With DFT-r2SCAN, we obtain for InAlO3 (space group R3c) a density of 6.20 g/cm³, an energy above competing phases of 60 meV/atom and a cohesive energy of 5.42 eV/atom.